DFT results

crystal  space group  case  method  remark  lowest principal value of the saddle's elastic dipole less the ground state's orientation average (positive if it expands the crystal) [eV]  middle principal value of the saddle's elastic dipole less the ground state's orientation average (positive if it expands the crystal) [eV]  highest principal value of the saddle's elastic dipole less the ground state's orientation average (positive if it expands the crystal) [eV]
cubic Y2O3  Ia-3  N migration by the vacancy mechanism, path: the lowest for long-range travel, on O's site, paired with a vacancy of O, charge -1  r2SCAN  a rival form or path lies close; not checked against measurements  -2.7  1.3  5.2